Crystal & Theory & Hirshfeld charge of Pt in the first reactant [e] & Reacting Cl–Cl bond distance in reactant 2 [Å] & Mayer bond order (MBO) of the second reactant's reacting Cl–Cl bond & q_Hirshfeld(Cl) at the reaction site in reactant 2 [e] \\
\hline
the gas-phase oxidative addition Pt(CH3)2(CO)2 + Cl2 → Pt(CH3)2Cl2(CO)2 & ωB97X-D3(BJ) & 0.27 & 1.98 & 1.10 & 0 \\